Crystal  System  Theory  Remark  Isotropic ⁶⁹Ga hyperfine coupling a [MHz]  Axial ⁶⁹Ga hyperfine coupling b (A∥ = a + 2b) [MHz]
GaN (gallium(III) nitride)  Mn-Sc pair (MnGa–ScGa), charge 0, spin 2, about Cs symmetry, nucleus: Ga with 4 N at 1.93 to 1.96 Å, 3.22 Å from the atom with the most spin, mean of 2 alike  r2SCAN on HSE06 geometries  the isotropic part lacks core polarization; in a test radical the isotropic part was over 25% off the all-electron value  22.8  1.52
β-gallium(III) oxide  Be-Ti pair (BeGa–TiGa), charge +1, spin 1/2, on the Ga site with 4 O at a mean 1.84 Å and the Ga site with 6 O at a mean 2.00 Å, about Cs symmetry, nucleus: Ga with 4 O at 1.83 to 1.88 Å, 3.35 Å from the atom with the most spin, mean of 2 alike  HSE  the isotropic part lacks core polarization  -3.25  0.42